First-principles data

| Compound | Symmetry | Method | Result |
|---|---|---|---|
| CaB12H12 | C2/c | r2SCAN shifted to the HSE06 gap | long-wavelength refractive index 1.83; high-frequency dielectric constant ε∞ 3.34; refractive index at 589 nm 1.86; Δn (long-wavelength limit) 0.025; Δn at 589 nm 0.027; Abbe number Vd 40 |
| C14H10ClNO6 | P-1 | r2SCAN+rVV10 shifted to the HSE06 gap | long-wavelength refractive index 1.80; high-frequency dielectric constant ε∞ 3.24; refractive index at 589 nm 1.86; Δn (long-wavelength limit) 0.553; Δn at 589 nm 0.633; Abbe number Vd 18 |
| monoclinic silver zinc nickel fluoride (AgZnNi2F8) | C2/m | r2SCAN+U shifted to the HSE06 gap | long-wavelength refractive index 1.68; high-frequency dielectric constant ε∞ 2.82; refractive index at 589 nm 1.79; Δn (long-wavelength limit) 0.168; Δn at 589 nm 0.322; direct absorption onset at α = 1 μm⁻¹ 2.39 eV |
| BaY2NiO5 | Immm | r2SCAN+U shifted to the HSE06 gap | long-wavelength refractive index 2.02; high-frequency dielectric constant ε∞ 4.06; refractive index at 589 nm 2.06; Δn (long-wavelength limit) 0.034; Δn at 589 nm 0.038; Abbe number Vd 36 |
| orthorhombic cesium potassium cadmium fluoride (Cs2KCdF5) | Immm | r2SCAN shifted to the HSE06 gap | long-wavelength refractive index 1.50; high-frequency dielectric constant ε∞ 2.24; refractive index at 589 nm 1.51; Δn (long-wavelength limit) 0.009; Δn at 589 nm 0.010; Abbe number Vd 73 |
| trigonal TaK3Cl2F6 | P-3m1 | r2SCAN shifted to the HSE06 gap | long-wavelength refractive index 1.53; high-frequency dielectric constant ε∞ 2.33; refractive index at 589 nm 1.54; Δn (long-wavelength limit) 0.007; Δn at 589 nm 0.007; Abbe number Vd 56 |
| orthorhombic silver gold fluoride (AgAuF7) | Pnma | r2SCAN shifted to the HSE06 gap | long-wavelength refractive index 1.96; high-frequency dielectric constant ε∞ 3.83; refractive index at 589 nm 2.18; Δn (long-wavelength limit) 0.414; Δn at 589 nm 0.768; Abbe number Vd 2.8 |
| orthorhombic lithium manganese(III) oxide | - | r2SCAN+U shifted to the HSE06 gap | long-wavelength refractive index 2.05; high-frequency dielectric constant ε∞ 4.22; refractive index at 589 nm 2.11; Δn (long-wavelength limit) 0.307; Δn at 589 nm 0.339; Abbe number Vd 25 |
| orthorhombic C8H8N2 | P2_12_12_1 | r2SCAN+rVV10 shifted to the HSE06 gap | long-wavelength refractive index 1.83; high-frequency dielectric constant ε∞ 3.36; refractive index at 589 nm 1.90; Δn (long-wavelength limit) 0.248; Δn at 589 nm 0.288; Abbe number Vd 17 |
| Tl2NpI4Br2 | C2/m | r2SCAN+rVV10 shifted to the HSE06 gap | long-wavelength refractive index 2.20; high-frequency dielectric constant ε∞ 4.83; refractive index at 589 nm 2.35; Δn (long-wavelength limit) 0.073; Δn at 589 nm 0.101; direct absorption onset at α = 1 μm⁻¹ 2.45 eV |
| layered perovskite TiLaKO4 | - | r2SCAN shifted to the HSE06 gap | long-wavelength refractive index 2.00; high-frequency dielectric constant ε∞ 4.01; refractive index at 589 nm 2.05; Δn (long-wavelength limit) 0.066; Δn at 589 nm 0.065; Abbe number Vd 32 |
| rhombohedral YSr2SbO6 | R-3 | r2SCAN shifted to the HSE06 gap | long-wavelength refractive index 1.87; high-frequency dielectric constant ε∞ 3.49; refractive index at 589 nm 1.90; Δn (long-wavelength limit) 0.024; Δn at 589 nm 0.025; Abbe number Vd 48 |
| trigonal LaScAs2O8 | P-3m1 | r2SCAN shifted to the HSE06 gap | long-wavelength refractive index 1.78; high-frequency dielectric constant ε∞ 3.16; refractive index at 589 nm 1.80; Δn (long-wavelength limit) 0.035; Δn at 589 nm 0.035; Abbe number Vd 46 |
| triclinic C8H12N2O5 | P-1 | r2SCAN+rVV10 shifted to the HSE06 gap | long-wavelength refractive index 1.59; high-frequency dielectric constant ε∞ 2.54; refractive index at 589 nm 1.61; Δn (long-wavelength limit) 0.144; Δn at 589 nm 0.151; Abbe number Vd 59 |
| orthorhombic rubidium gold zirconium telluride (Rb2Au2ZrTe4) | C222 | r2SCAN+rVV10 shifted to the HSE06 gap | long-wavelength refractive index 2.74; high-frequency dielectric constant ε∞ 7.52; refractive index at 589 nm 3.38; Δn (long-wavelength limit) 0.048; Δn at 589 nm 0.145; direct absorption onset at α = 1 μm⁻¹ 2.01 eV |
| Y2BiH3 | C2/m | r2SCAN shifted to the HSE06 gap + SOC | long-wavelength refractive index 4.12; high-frequency dielectric constant ε∞ 17.0; refractive index at 589 nm 3.55; Δn (long-wavelength limit) 0.454; Δn at 589 nm 1.010; direct absorption onset at α = 1 μm⁻¹ 0.46 eV |
| rhombohedral CdCs4Sb2Cl12 | R-3m | r2SCAN+rVV10 shifted to the HSE06 gap | long-wavelength refractive index 1.90; high-frequency dielectric constant ε∞ 3.61; refractive index at 589 nm 1.97; Δn (long-wavelength limit) 0.006; Δn at 589 nm 0.012; Abbe number Vd 16 |
| orthorhombic cesium rubidium gold selenide (CsRbAu2Se2) | Amm2 | r2SCAN+rVV10 shifted to the HSE06 gap | long-wavelength refractive index 2.21; high-frequency dielectric constant ε∞ 4.87; refractive index at 589 nm 2.34; Δn (long-wavelength limit) 0.378; Δn at 589 nm 0.459; Abbe number Vd 12 |
| monoclinic AgBiC2O6 | C2/c | r2SCAN shifted to the HSE06 gap + SOC | long-wavelength refractive index 1.91; high-frequency dielectric constant ε∞ 3.63; refractive index at 589 nm 1.95; Δn (long-wavelength limit) 0.173; Δn at 589 nm 0.195; Abbe number Vd 26 |
| rhombohedral strontium iron oxide (Sr3Fe2O6) | R-3c | r2SCAN+U shifted to the HSE06 gap | long-wavelength refractive index 2.02; high-frequency dielectric constant ε∞ 4.10; refractive index at 589 nm 2.10; Δn (long-wavelength limit) 0.158; Δn at 589 nm 0.207; direct absorption onset at α = 1 μm⁻¹ 3.26 eV |
| tetragonal InAsS4 | I-4 | r2SCAN+rVV10 shifted to the HSE06 gap | long-wavelength refractive index 2.39; high-frequency dielectric constant ε∞ 5.70; refractive index at 589 nm 2.53; Δn (long-wavelength limit) 0.062; Δn at 589 nm 0.054; Abbe number Vd 13 |
| trigonal Ca10P6O24S | P-3 | r2SCAN shifted to the HSE06 gap | long-wavelength refractive index 1.71; high-frequency dielectric constant ε∞ 2.94; refractive index at 589 nm 1.73; Δn (long-wavelength limit) 0.010; Δn at 589 nm 0.012; Abbe number Vd 55 |
| rhombohedral AlZnSbTe | R3m | r2SCAN+rVV10 shifted to the HSE06 gap | long-wavelength refractive index 2.93; high-frequency dielectric constant ε∞ 8.58; refractive index at 589 nm 3.31; Δn (long-wavelength limit) 0.028; Δn at 589 nm 0.064; direct absorption onset at α = 1 μm⁻¹ 2.36 eV |
| monoclinic RbSbS3 | P2_1 | r2SCAN+rVV10 shifted to the HSE06 gap | long-wavelength refractive index 2.34; high-frequency dielectric constant ε∞ 5.50; refractive index at 589 nm 2.56; Δn (long-wavelength limit) 0.214; Δn at 589 nm 0.318; direct absorption onset at α = 1 μm⁻¹ 2.68 eV |